Relaxed structures from a DFT study of an N vacancy near the interface of Si3N4 on GaN(1-100)

They can include metastable forms and reference structures, such as a clean host or a free molecule. Learned potentials proposed many of the starting structures, and made any amorphous part.

A periodic cell (Ga80H18N149Si50, charge +4, net moment 1 μB), relaxed in HSE06:
297
Lattice="12.7344 0 0 0 10.3688 0 -0.7444 -0.0573 24.4299" pbc="T T T"
H 7.768 9.949 0.013
Ga 4.718 2.452 0.361
Ga 10.982 2.432 0.538
Ga 7.823 2.579 0.495
Ga 1.516 2.471 0.646
N 1.473 9.598 0.611
N 1.356 4.544 0.655
N 10.896 4.457 0.746
N 10.883 9.698 0.684
N 7.773 4.611 0.752
Ga 4.606 7.6 0.776
N 4.796 9.593 0.825
Ga 1.315 7.694 0.868
Ga 10.892 7.74 0.938
Ga 7.786 7.771 1.034
N 7.816 9.691 0.995
N 12.589 1.915 1.542
N 9.381 1.962 1.547
Ga 12.587 10.332 1.53
N 3.161 1.928 1.56
N 6.26 2.006 1.552
Ga 3.102 10.309 1.625
Ga 12.483 5.133 1.688
Ga 2.752 5.213 1.749
N 2.969 7.088 1.711
Ga 9.409 0.028 1.761
Ga 6.234 0.051 1.786
Ga 9.394 5.145 1.788
Ga 6.354 5.208 1.847
N 6.14 7.072 1.819
N 12.484 7.089 1.812
N 9.348 7.081 1.89
Ga 3.06 2.527 3.435
Ga 12.561 2.53 3.439
N 12.563 9.707 3.407
Ga 6.209 2.547 3.459
Ga 9.379 2.55 3.469
N 3.004 4.492 3.465
N 12.539 4.487 3.498
N 3.018 9.701 3.454
N 6.166 4.493 3.55
N 9.352 4.492 3.567
Ga 2.989 7.753 3.563
Ga 6.148 7.772 3.633
Ga 12.527 7.751 3.605
N 6.197 9.721 3.573
N 9.395 9.712 3.555
Ga 9.363 7.755 3.672
N 1.439 1.922 4.354
N 4.622 1.927 4.401
N 7.791 1.927 4.401
N 10.979 1.918 4.386
Ga 1.41 10.338 4.378
Ga 4.585 10.347 4.449
Ga 11.005 10.338 4.431
Ga 1.381 5.136 4.453
Ga 10.962 5.135 4.481
Ga 4.568 5.157 4.461
Ga 7.78 5.153 4.512
N 1.404 7.09 4.455
N 4.556 7.102 4.481
N 7.741 7.101 4.508
N 10.958 7.088 4.521
Ga 7.797 10.349 4.474
Ga 1.414 2.539 6.238
N 1.402 9.69 6.214
Ga 7.774 2.548 6.276
Ga 10.966 2.539 6.265
Ga 4.596 2.557 6.267
N 1.404 4.494 6.265
N 4.573 4.509 6.273
N 7.75 4.497 6.306
N 10.944 4.489 6.298
Ga 1.393 7.733 6.296
Ga 4.563 7.743 6.322
Ga 7.746 7.74 6.34
Ga 10.943 7.728 6.342
N 4.569 9.696 6.261
N 7.776 9.692 6.277
N 10.982 9.684 6.257
N -0.169 1.902 7.183
N 2.999 1.919 7.179
N 6.179 1.925 7.202
N 9.372 1.907 7.186
Ga -0.192 5.121 7.21
Ga 2.987 5.141 7.214
Ga 6.158 5.144 7.229
Ga 9.345 5.126 7.232
N -0.191 7.077 7.209
N 2.973 7.093 7.212
N 6.15 7.098 7.23
N 9.335 7.079 7.226
Ga -0.166 10.318 7.186
Ga 2.973 10.333 7.173
Ga 6.171 10.34 7.163
Ga 9.381 10.322 7.166
Ga -0.173 2.52 9.046
Ga 9.362 2.533 9.043
Ga 2.996 2.565 9.031
N -0.197 4.471 9.037
Ga -0.223 7.711 9.034
Ga 2.961 7.739 9.037
N -0.164 9.667 9.022
N 2.973 9.694 9.002
N 6.164 9.704 8.972
N 9.364 9.662 8.974
Ga 6.174 2.57 9.062
N 2.994 4.513 9.051
N 6.153 4.513 9.058
N 9.308 4.48 9.062
Ga 6.14 7.75 9.06
Ga 9.304 7.709 9.057
Ga 7.774 10.33 9.848
Ga 4.575 0.013 9.859
Ga 10.922 5.079 9.941
N 10.904 7.033 9.925
N 1.364 7.079 9.945
Ga 10.953 10.277 9.895
N 1.434 1.896 9.993
N 7.775 1.921 9.991
N 10.962 1.861 9.965
N 4.567 1.97 10.006
Ga 1.39 5.119 9.959
Ga 7.719 5.129 10.023
Ga 4.583 5.153 10.006
N 4.544 7.105 9.97
N 7.707 7.08 10.013
Ga 1.414 10.312 9.983
N 7.77 9.652 11.626
N 4.617 9.754 11.638
Ga 10.836 7.638 11.732
Ga 1.298 7.729 11.74
N 10.951 9.578 11.691
Ga 1.464 2.523 11.828
Ga 10.983 2.453 11.811
Ga 7.793 2.574 11.843
N 10.899 4.393 11.751
N 1.405 4.467 11.788
Ga 7.639 7.725 11.844
Ga 4.473 7.798 11.757
Ga 4.566 2.649 11.862
N 7.651 4.525 11.894
N 4.6 4.596 11.878
N 1.442 9.684 11.852
Ga 6.231 0.03 12.492
N 6.175 1.939 12.647
N -0.317 6.974 12.637
Ga 9.361 10.156 12.565
N -0.096 1.865 12.746
Ga -0.236 4.97 12.695
N 9.268 6.916 12.748
N 2.849 7.098 12.711
Ga -0.213 10.263 12.726
N 9.381 1.719 12.793
Ga 9.324 4.919 12.764
Ga 2.941 5.157 12.759
Ga 3.141 10.321 12.756
N 5.998 7.337 12.912
N 3.04 1.913 12.985
Ga 6.107 5.257 13.007
H 6.172 2.125 13.649
H 12.002 9.921 14.131
Si 2.664 7.985 14.227
N 3.865 9.154 14.151
N 8.879 9.169 14.189
N -0.332 4.065 14.343
Si -0.332 7.509 14.271
Si 5.458 8.482 14.296
N 6.456 9.868 14.307
Si -0.115 2.401 14.443
N 9.258 3.853 14.367
N 3.155 4.334 14.419
Si 9.235 7.461 14.401
Si 9.585 2.177 14.504
Si 2.908 2.65 14.64
N 1.054 8.469 14.627
N 10.822 7.78 14.911
N 5.994 4.968 14.971
N 11.165 1.787 15.126
Si 7.858 10.06 15.257
N 1.388 2.148 15.382
N 8.395 6.3 15.446
N 0.126 6.367 15.438
Si 4.452 4.412 15.521
H 11.191 0.87 15.551
N 8.596 1.203 15.659
N 2.826 7.116 15.684
N 5.563 7.554 15.726
N 4.272 2.654 15.833
Si 9.124 4.651 15.842
Si -0.442 4.857 15.82
H 10.875 7.824 15.924
Si 6.73 6.264 15.965
Si 1.224 7.443 16.086
H 7.283 3.461 16.383
N 10.702 4.862 16.501
H 6.742 8.664 16.634
N 7.674 9.069 16.6
Si 4.167 7.114 16.653
N 2.185 0.103 16.913
N 8.172 3.537 16.878
N 4.235 5.377 16.997
Si 1.563 1.749 17.1
H 1.517 4.863 17.069
N 0.568 4.528 17.189
Si 8.604 1.876 17.324
Si 4.375 2.25 17.496
N 0.776 7.995 17.595
N 6.627 6.233 17.79
H 9.836 9.759 17.776
Si 1.004 9.699 17.861
N 3.848 8.117 18.048
Si 8.433 9.475 18.049
N 12.013 9.93 17.952
N 4.736 0.617 18.066
N 2.789 2.518 18.109
Si 10.787 5.36 18.101
Si 3.401 9.854 18.087
N 0.181 2.005 18.23
Si 5.384 5.112 18.203
N 10.05 2.106 18.29
N 10.826 7.061 18.308
N 7.667 0.689 18.378
N 5.477 3.332 18.391
Si 12.047 8.198 18.477
Si 11.466 1.046 18.691
Si 0.275 3.714 18.655
H 2.607 6.01 18.928
N 9.26 5.138 18.968
N 8.306 8.054 19.026
Si 6.13 0.35 19.105
N 11.501 4.231 19.211
Si 6.674 7.465 19.228
N 2.07 9.81 19.25
Si 9.913 3.524 19.391
Si 9.453 6.853 19.36
Si 3.508 7.05 19.401
N 5.987 9.048 19.56
N 5.078 6.163 19.693
Si 2.614 2.916 19.775
N 1.463 4.202 19.83
H 7.481 4.282 19.778
Si 5.542 2.99 20.09
N -0.168 8.338 20.089
H 5.191 8.991 20.191
N 11.067 0.484 20.366
Si 1.479 8.834 20.502
H 2.027 0.836 20.564
N 5.843 1.365 20.554
N 4.037 3.663 20.572
N 6.891 4.092 20.603
N 2.876 7.806 20.8
N 2.025 1.792 20.884
N 9.374 2.837 20.915
H 12.093 3.295 20.906
N 9.853 6.867 21.013
Si 5.917 5.571 21.13
N 6.958 7.021 21.086
H 10.51 6.103 21.199
H 7.935 6.702 21.224
Si 11.907 9.533 21.16
Si 1.834 4.885 21.359
N 3.582 4.67 21.497
Si 10.584 1.724 21.555
N 12.057 2.562 21.608
N 0.758 9.726 21.798
Si 8.031 3.284 21.936
Si 0.948 2.26 22.123
Si 5.861 1.051 22.318
N 1.337 6.271 22.269
H 11.624 3.925 22.437
Si 9.842 7.838 22.396
Si 2.665 7.393 22.486
N 11.011 9.079 22.519
N 1.31 3.854 22.605
Si 6.982 8.323 22.555
N 8.554 9.03 22.63
N 5.773 4.921 22.696
N 5.77 9.589 22.658
N 11.54 4.874 22.849
N 7.088 2.161 22.915
N 8.515 4.638 22.895
N 10.108 1.335 23.188
Si 4.131 4.897 23.196
N 2.73 9.039 23.158
N 4.421 1.212 23.297
Si 0.438 5.141 23.375
Si 1.255 10.026 23.385
Si 9.869 10.034 23.394
N 1.038 1.333 23.533
N 3.721 6.553 23.541
Si 4.207 9.886 23.534
Si 10.053 5.172 23.594
Si 7.117 5.392 23.646
N 9.946 6.833 23.734
N 6.944 7.081 23.719
H 0.173 6.804 23.998

A periodic cell (Ga160H36N299Si100, charge +3), relaxed in HSE06:
595
Lattice="12.7344 10.3688 0 -12.7344 10.3688 0 -0.7444 -0.0573 24.4299" pbc="T T T"
H 7.739 9.939 0.024
Ga -8.032 12.809 0.386
Ga -1.785 2.442 0.526
Ga -1.772 12.802 0.543
Ga 4.695 12.788 0.462
Ga -4.926 12.95 0.491
Ga 7.793 12.967 0.458
N 4.579 14.829 0.532
N -11.29 9.607 0.614
N 1.444 9.6 0.621
Ga 1.48 2.497 0.651
N -1.89 4.458 0.724
N -5.026 4.613 0.691
N 1.318 4.561 0.659
N -1.876 9.696 0.689
N 10.86 9.696 0.691
Ga 1.491 12.876 0.657
N 1.321 14.933 0.706
Ga 4.578 7.61 0.78
N 4.772 9.595 0.846
N -7.987 9.699 0.838
N -1.866 14.831 0.78
N -4.99 14.981 0.756
Ga -1.891 7.73 0.915
Ga 1.276 7.696 0.865
Ga -8.162 7.752 0.928
Ga 1.307 18.055 0.921
Ga -5.008 7.721 0.959
Ga 7.76 7.757 1.039
N -4.955 9.667 0.974
N 7.796 9.674 1.004
Ga -1.861 18.108 0.957
N -0.176 1.923 1.547
Ga -0.182 10.336 1.528
Ga 12.565 10.335 1.528
N 9.353 12.33 1.542
Ga -9.68 10.345 1.628
Ga 3.065 10.306 1.64
N -9.609 12.334 1.576
N -3.378 12.323 1.552
N -0.171 12.286 1.554
N 3.117 12.268 1.592
N 6.26 12.344 1.575
N -6.482 12.39 1.568
Ga 2.98 15.502 1.586
Ga -3.444 5.142 1.728
Ga -0.311 5.138 1.67
Ga 2.733 5.212 1.74
N 2.937 7.092 1.71
Ga -3.366 10.377 1.742
Ga -0.241 15.515 1.721
Ga 6.124 15.503 1.687
Ga 6.284 5.185 1.818
N -6.613 7.071 1.834
N -0.29 7.094 1.807
N 6.108 7.063 1.823
Ga -6.508 10.429 1.786
Ga 6.223 10.413 1.801
Ga 9.385 10.403 1.757
Ga -3.37 15.515 1.802
N 2.939 17.454 1.754
N -3.433 7.082 1.866
N -3.415 17.45 1.905
N -0.291 17.473 1.861
Ga -0.202 2.539 3.435
N -0.193 9.713 3.413
Ga -9.699 12.911 3.446
Ga -0.194 12.908 3.445
Ga 3.037 12.922 3.446
N 2.987 14.875 3.44
N -0.195 20.09 3.421
N -3.415 4.503 3.535
N -0.227 4.497 3.49
N 2.976 4.508 3.472
N -9.744 9.711 3.461
N 2.994 9.696 3.47
Ga -6.543 12.923 3.468
Ga -3.376 12.917 3.469
Ga 6.192 12.941 3.458
Ga 9.35 12.934 3.451
N -0.222 14.859 3.528
N 6.143 14.879 3.504
Ga -6.591 7.755 3.62
Ga -3.409 7.751 3.643
Ga -0.24 7.756 3.597
Ga 2.962 7.752 3.565
Ga 6.125 7.768 3.635
N -6.557 9.725 3.576
N -3.365 9.716 3.551
N 6.177 9.714 3.588
N 9.373 9.719 3.56
N -6.592 14.87 3.552
N -3.406 14.861 3.582
Ga -0.233 18.131 3.636
Ga 2.957 18.108 3.572
Ga 9.339 7.762 3.682
N -1.784 1.931 4.387
N 1.413 1.935 4.361
Ga 1.347 5.144 4.447
Ga -11.344 10.346 4.384
Ga -8.17 10.346 4.445
Ga -1.758 10.341 4.428
Ga 1.387 10.347 4.383
Ga 10.98 10.352 4.436
N -8.134 12.304 4.408
N -4.963 12.301 4.412
N -1.779 12.291 4.395
N 1.416 12.296 4.366
N 4.604 12.299 4.408
N 7.772 12.304 4.406
Ga 1.396 15.508 4.419
Ga 4.551 15.523 4.434
Ga -1.818 5.143 4.457
Ga -5.006 5.157 4.461
Ga 4.545 5.163 4.464
N -8.194 7.111 4.492
N -5.007 7.108 4.521
N -1.81 7.098 4.514
N 1.373 7.098 4.457
N 4.531 7.107 4.488
N 7.717 7.106 4.52
Ga -4.96 10.349 4.474
Ga 4.564 10.356 4.453
Ga 7.777 10.36 4.478
Ga -4.979 15.527 4.514
Ga -1.791 15.51 4.493
N -1.81 17.466 4.545
N 1.375 17.469 4.484
Ga 1.393 2.551 6.241
N -11.35 9.702 6.225
N 1.384 9.699 6.221
Ga 1.398 12.926 6.241
Ga -1.792 2.554 6.261
N -5.003 4.515 6.285
N -1.814 4.504 6.286
N 1.383 4.506 6.264
N 4.557 4.519 6.28
Ga -5.004 7.747 6.342
Ga -1.817 7.737 6.336
Ga 1.371 7.743 6.298
Ga -8.183 7.75 6.322
Ga 4.545 7.755 6.328
N -8.181 9.709 6.266
N -4.974 9.703 6.282
N -1.772 9.695 6.259
N 4.552 9.707 6.268
N 7.759 9.703 6.283
N 10.962 9.698 6.265
Ga -8.155 12.934 6.272
Ga -4.975 12.927 6.283
Ga -1.785 12.917 6.27
Ga 4.581 12.941 6.266
Ga 7.757 12.937 6.272
N -5.001 14.877 6.314
N -1.808 14.868 6.312
N 1.394 14.878 6.26
N 4.562 14.891 6.27
Ga 1.378 18.109 6.311
Ga 7.728 7.752 6.351
Ga -1.812 18.109 6.36
N -0.19 1.917 7.184
Ga -3.416 5.141 7.223
Ga -0.217 5.134 7.205
Ga 2.968 5.153 7.216
N -6.597 7.114 7.243
N -3.415 7.094 7.236
N -0.214 7.089 7.209
N 2.954 7.105 7.215
N 6.131 7.111 7.24
Ga -12.918 10.33 7.193
Ga -9.776 10.343 7.181
Ga -6.578 10.35 7.17
Ga -3.371 10.332 7.175
Ga -0.186 10.329 7.191
Ga 2.956 10.348 7.18
Ga 9.362 10.338 7.177
Ga 6.156 10.356 7.17
N -9.754 12.3 7.183
N -6.571 12.307 7.209
N -3.378 12.288 7.195
N -0.184 12.283 7.189
N 2.984 12.301 7.185
N 6.165 12.309 7.206
N 9.353 12.291 7.189
Ga -6.591 15.526 7.239
Ga -3.405 15.508 7.245
Ga -0.198 15.501 7.21
Ga 2.977 15.522 7.212
Ga 6.146 15.528 7.224
N -3.42 17.461 7.243
N -0.209 17.458 7.224
N 2.963 17.476 7.224
Ga -3.387 2.551 9.048
N -0.211 4.483 9.033
Ga -0.241 7.723 9.04
Ga 2.951 7.754 9.044
N -9.771 9.709 9.009
N -6.58 9.722 8.977
N -3.386 9.677 8.982
N -0.179 9.678 9.023
N 2.962 9.709 9.007
N 6.153 9.722 8.974
N 9.348 9.678 8.982
Ga -9.751 12.946 9.037
Ga 2.987 12.95 9.038
N -0.202 14.851 9.04
Ga -0.232 18.091 9.05
N -0.176 20.048 9.024
Ga -0.19 2.531 9.051
N -3.44 4.499 9.057
N 2.982 4.527 9.052
Ga -3.446 7.723 9.073
Ga -9.776 7.752 9.051
Ga -6.599 7.766 9.078
Ga 6.134 7.768 9.077
Ga -3.382 12.915 9.056
Ga -0.184 12.9 9.056
Ga -6.568 12.955 9.072
Ga 6.166 12.96 9.067
N -6.589 14.899 9.067
N -3.435 14.864 9.073
N 2.989 14.898 9.055
N 6.147 14.903 9.059
Ga -3.443 18.092 9.08
Ga -1.827 5.093 9.947
N -1.841 7.046 9.934
N 1.352 7.089 9.941
Ga -4.974 10.346 9.874
Ga -1.797 10.285 9.911
Ga 10.939 10.287 9.907
Ga -8.165 10.396 9.873
Ga 4.568 10.4 9.871
Ga 7.759 10.351 9.87
N -1.836 17.413 9.936
N -1.786 1.874 9.965
N 1.42 1.905 9.992
Ga 1.376 5.13 9.962
Ga -5.024 5.154 10.041
Ga 4.573 5.172 10.014
N -8.196 7.126 9.987
N -5.036 7.105 10.035
N 4.533 7.124 9.976
N 7.695 7.102 10.031
Ga -11.333 10.318 9.994
Ga 1.399 10.32 9.992
N -1.781 12.241 9.971
N -4.969 12.31 9.996
N 1.424 12.274 9.996
N 7.764 12.313 9.993
N -8.179 12.356 10.007
N 4.558 12.358 10.009
Ga -5.022 15.52 10.045
Ga -1.816 15.459 9.956
Ga 1.385 15.498 9.97
Ga 4.58 15.542 10.019
N 1.36 17.459 9.952
N -4.977 9.683 11.64
N 7.757 9.682 11.634
N -8.123 9.777 11.645
N 4.612 9.776 11.643
N -1.844 4.4 11.749
Ga 1.289 7.734 11.744
N -1.793 9.585 11.692
N 10.949 9.585 11.686
Ga -1.768 2.457 11.822
Ga 1.454 2.522 11.835
N 1.398 4.466 11.784
Ga -1.909 7.644 11.758
Ga -8.25 7.821 11.788
Ga 4.478 7.821 11.775
Ga -1.76 12.823 11.829
Ga 1.46 12.891 11.841
N -1.833 14.765 11.758
N 1.407 14.835 11.793
Ga -1.894 18.011 11.757
Ga 1.302 18.101 11.758
N -5.082 4.549 11.903
N 4.596 4.613 11.879
Ga -5.088 7.761 11.893
Ga 7.651 7.761 11.886
N -11.301 9.69 11.856
N 1.43 9.69 11.854
Ga -8.171 13.033 11.87
Ga -4.936 12.959 11.859
Ga 4.567 13.04 11.875
Ga 7.794 12.965 11.856
N -5.079 14.913 11.906
N 4.609 14.987 11.887
Ga -6.51 10.415 12.541
Ga 6.226 10.415 12.539
N -0.308 6.963 12.627
Ga -3.381 10.141 12.628
Ga 9.358 10.146 12.61
N -6.563 12.336 12.643
N 6.173 12.333 12.647
N -0.297 17.329 12.637
N -0.104 1.85 12.745
Ga -0.246 4.964 12.696
N 2.846 7.099 12.7
Ga -12.965 10.244 12.743
Ga -0.233 10.246 12.746
Ga -0.235 15.328 12.711
N -3.461 17.31 12.747
N 2.855 17.469 12.718
Ga -3.411 4.96 12.784
Ga 2.933 5.165 12.758
N -3.473 6.945 12.767
Ga -9.601 10.33 12.765
Ga 3.135 10.336 12.762
N -3.354 12.102 12.793
N 9.376 12.104 12.786
N -0.096 12.22 12.757
Ga -3.404 15.326 12.784
Ga 2.945 15.534 12.769
N -6.736 7.376 12.94
N 5.996 7.365 12.924
Ga -6.617 5.304 13.045
Ga 6.108 5.293 13.013
N -9.703 12.296 12.986
N 3.034 12.298 12.986
H -6.569 12.51 13.648
H 6.168 12.509 13.651
N -8.898 9.173 14.145
N 3.834 9.163 14.137
H -0.774 9.876 14.137
H -0.761 20.246 14.139
Si -10.064 7.984 14.24
Si 2.656 7.984 14.217
N -3.788 9.204 14.221
N 8.966 9.197 14.194
N -0.344 4.045 14.336
Si -0.314 7.428 14.289
Si 5.447 8.55 14.329
Si -0.297 17.788 14.301
Si -0.127 2.386 14.443
N -3.467 3.877 14.367
N 3.15 4.346 14.416
Si -3.47 7.547 14.441
Si -7.284 8.565 14.35
N -6.372 9.983 14.372
N 6.37 9.958 14.365
N -3.437 14.247 14.371
N -0.318 14.414 14.358
N 3.169 14.718 14.424
Si -3.452 17.911 14.416
Si -3.169 2.19 14.504
Si -3.151 12.559 14.509
Si -0.11 12.753 14.46
N 1.045 8.451 14.617
Si -9.834 13.031 14.646
N 1.055 18.817 14.628
Si 2.911 13.036 14.652
N -1.867 7.517 14.955
N -6.743 15.358 14.97
N 6.011 15.381 15.001
N -1.857 17.872 14.954
N -1.582 1.778 15.119
N -1.569 12.144 15.128
Si 7.876 10.024 15.176
Si -4.872 10.057 15.194
N 1.384 2.143 15.383
N 0.26 6.291 15.415
N 1.397 12.524 15.401
N -4.317 16.684 15.443
N 0.279 16.661 15.439
Si 4.451 4.432 15.519
N -4.333 6.333 15.495
H -1.564 11.214 15.527
H 11.159 11.215 15.513
Si 4.473 14.799 15.534
N -4.16 11.614 15.637
N 8.572 11.582 15.627
N 2.856 7.143 15.678
N 5.565 7.566 15.729
N 2.874 17.535 15.715
Si -3.599 4.682 15.845
Si -0.416 4.834 15.824
N -7.165 7.599 15.758
N -8.474 13.045 15.835
N 4.267 13.027 15.818
Si -3.565 15.059 15.842
H -1.808 7.295 15.941
Si -0.373 15.196 15.852
H -1.808 17.632 15.935
Si -5.992 6.328 16.035
Si 6.756 6.29 15.953
Si 1.253 7.442 16.085
Si 1.268 17.82 16.104
H -5.4 13.866 16.363
N -2.005 4.867 16.503
N 7.698 9.014 16.532
H 7.287 13.886 16.47
N -1.974 15.227 16.52
H 6.725 8.744 16.634
N -5.073 9.105 16.581
Si -8.532 7.129 16.703
Si 4.181 7.127 16.657
H -6.037 8.806 16.684
N -4.516 3.546 16.88
N -10.535 10.481 16.929
N 2.204 10.478 16.903
N -4.521 13.948 16.876
N 4.23 5.388 16.998
N 4.269 15.752 16.996
Si 1.562 1.75 17.11
H 1.528 4.839 17.082
Si 1.604 12.131 17.134
H 1.549 15.262 17.141
N 0.585 4.485 17.193
Si 8.612 12.233 17.282
Si -4.104 12.276 17.294
N 0.614 14.883 17.253
Si -8.37 12.631 17.495
Si 4.415 12.614 17.479
N 0.786 8.003 17.581
H -2.878 9.863 17.64
N 0.778 18.387 17.588
H 9.884 9.697 17.686
N 6.638 6.212 17.783
N -6.157 6.318 17.915
Si -11.723 9.716 17.874
Si 1.021 9.709 17.855
Si 8.482 9.425 17.965
Si -4.256 9.536 17.987
N -0.703 9.94 17.951
N -0.718 20.306 17.955
Si -1.941 5.355 18.11
N -8.872 8.114 18.105
N 3.839 8.114 18.054
Si -9.32 9.845 18.119
Si 3.41 9.864 18.087
N -8.004 11.015 18.062
N 4.771 10.962 18.053
N -9.953 12.908 18.115
N 2.835 12.88 18.145
Si -1.876 15.703 18.127
N 0.183 1.991 18.246
Si 5.378 5.114 18.201
N 5.611 13.662 18.248
N -2.687 2.097 18.276
N -1.87 7.047 18.31
N 7.704 10.993 18.311
N -5.042 11.12 18.346
N 0.224 12.37 18.272
N -2.649 12.491 18.285
Si 5.374 15.475 18.26
N -1.863 17.404 18.321
N -7.266 13.712 18.393
Si -0.674 8.205 18.468
Si -0.677 18.578 18.472
Si -1.283 1.043 18.692
Si 0.268 3.698 18.663
Si -1.241 11.419 18.702
Si 0.359 14.068 18.734
H 2.341 16.562 18.825
N -3.46 5.152 18.972
H 2.611 6.009 18.963
N 8.353 8.019 18.984
N -4.306 8.135 18.989
N -3.42 15.487 18.978
Si 6.188 10.604 19.051
Si -6.578 10.79 19.069
N -1.236 4.213 19.212
Si 6.728 7.415 19.187
N 2.085 9.828 19.236
Si -5.918 7.603 19.287
N -10.669 9.832 19.268
N -1.174 14.589 19.258
Si -2.838 3.52 19.39
Si -3.249 6.866 19.386
Si 3.511 7.061 19.413
Si -2.779 13.881 19.402
Si -3.238 17.199 19.358
Si 3.424 17.349 19.409
N 6.008 8.952 19.481
N -6.69 9.146 19.49
N 5.084 6.15 19.697
N 4.75 16.199 19.723
Si 2.615 2.934 19.78
N 1.451 4.206 19.839
H -5.231 14.636 19.769
H -5.264 4.363 19.91
Si 5.779 13.124 19.905
Si 2.742 13.245 19.861
N 1.561 14.538 19.926
N -0.149 8.359 20.079
H 5.226 8.915 20.128
Si -7.197 13.382 20.095
N -0.18 18.718 20.089
H -7.405 9.039 20.203
N -1.673 10.84 20.371
N 11.04 10.843 20.361
Si -11.272 8.856 20.522
Si 1.484 8.897 20.5
N 6.006 11.524 20.521
N 4.297 13.607 20.518
H -10.679 11.225 20.589
N -6.882 11.769 20.551
N -8.699 14.07 20.568
N 6.93 14.201 20.596
N -5.824 14.464 20.596
N -9.93 7.788 20.812
N 2.875 7.837 20.805
N -3.314 2.825 20.922
H -0.649 3.288 20.9
N -10.68 12.183 20.907
N -3.35 13.203 20.923
N -2.779 6.907 20.998
N -5.906 7.275 21
N 2.062 12.167 20.98
H -0.681 13.722 20.959
N -2.881 17.221 21.025
Si 5.957 5.575 21.11
N 6.993 7.01 21.078
Si 4.778 15.141 21.119
H -2.068 6.199 21.185
Si -0.847 9.511 21.172
H -2.234 16.454 21.233
H -4.764 17.066 21.229
Si -0.855 19.901 21.153
H -5.922 6.309 21.281
H 2.687 11.454 21.32
Si 1.807 4.894 21.366
N 3.547 4.672 21.507
Si 1.756 15.331 21.479
Si -2.138 1.72 21.553
N -0.661 2.545 21.593
Si -2.145 12.079 21.559
N -0.679 12.925 21.586
N 0.732 9.714 21.825
N -12.027 9.784 21.788
Si -4.696 13.645 21.936
Si 8.007 13.606 21.88
N 3.356 15.562 21.898
Si 0.95 2.271 22.129
Si 0.932 12.678 22.151
N 1.318 6.284 22.275
Si -6.88 11.429 22.321
Si 5.88 11.385 22.297
H -1.135 3.927 22.426
Si -2.954 7.839 22.379
Si -5.798 8.292 22.439
N 1.176 16.74 22.38
Si -2.905 18.198 22.407
Si 2.638 7.424 22.48
N -1.752 9.073 22.53
H -1.155 14.28 22.486
Si 2.639 17.788 22.508
N -1.742 19.437 22.521
N 1.283 3.871 22.614
Si 6.97 8.312 22.561
N -4.216 9.046 22.644
N 8.538 9.021 22.638
N -6.983 9.635 22.66
N 5.748 9.558 22.678
N 1.214 14.265 22.671
N 5.596 15.221 22.683
N -6.979 15.3 22.673
N -4.269 4.603 22.849
N -1.231 4.866 22.848
N -5.646 12.54 22.918
N 7.105 12.47 22.913
N -4.243 15.004 22.906
N -1.259 15.229 22.873
N -10.041 9.157 23.1
Si 4.118 4.946 23.176
N 2.712 9.065 23.17
N -2.633 11.703 23.195
N 10.126 11.693 23.192
N -8.32 11.634 23.299
N 4.425 11.584 23.31
Si 0.398 5.151 23.372
Si -2.902 10.026 23.388
Si 1.227 10.043 23.399
Si 9.859 10.03 23.395
Si -11.505 10.059 23.375
Si 0.355 15.554 23.448
Si 4.094 15.654 23.44
Si -5.722 5.346 23.515
N 3.707 6.59 23.531
Si -8.556 9.925 23.515
N 1.021 11.721 23.549
N 1.019 1.365 23.551
Si -2.753 5.164 23.553
N -5.83 7.046 23.637
Si 4.199 9.893 23.554
Si -2.725 15.537 23.627
Si -5.642 15.751 23.646
N -2.827 6.824 23.717
N -8.963 6.919 23.682
N 6.924 7.069 23.724
N -2.821 17.2 23.755
H 0.132 6.815 23.991
H 0.025 17.175 24.101
H -5.752 9.862 24.419
